HSE06 predicts that CoPtAl2 [No. 146] has a calculated band-gap energy of 0.0 eV.